DFT results

Crystal, Space group, Functional, Result
TiNbWAl, I4/mmm, DFT (r2SCAN), "density of states N(E) averaged over approximately E_F ± 0.4 eV 0.558 states/eV per atom; Γ-point frequency of the computational cell's topmost phonon branch 341.5 1/cm; energy of mixing ΔE_mix (reference states: Ti2WAl and Nb2WAl, both in space group P4/mmm) -24.21 meV/atom"
CuCo4Y5, #123, DFT (PBEsol), polycrystalline transverse sound velocity 2.507 km s⁻¹; Debye characteristic temperature from elastic data 316.3 K
InZr3, #194, hybrid DFT (HSE06), density of states N(E) averaged over approximately E_F ± 0.2 eV 0.591 states/eV per atom; Voigt–Reuss–Hill shear modulus 49.41 GPa; Young's modulus (Voigt–Reuss–Hill average) 127.6 GPa; elastic modulus C11 162.4 GPa; elastic modulus C12 79.01 GPa; elastic modulus C13 58.22 GPa
Al2CF2, #164, DFT (LDA), lowest optical phonon frequency at Γ (imaginary shown as negative) 126.1 1/cm